Crystal; Space group; Case; Functional; Computed E_gap [eV]
Cu3SbTe4; I-42m; (100) surface, 12.1 Å film; LDA; 0.00
Ba3In2Ge2; Immm; (100) surface, 6.7 Å film; HSE06; 0.00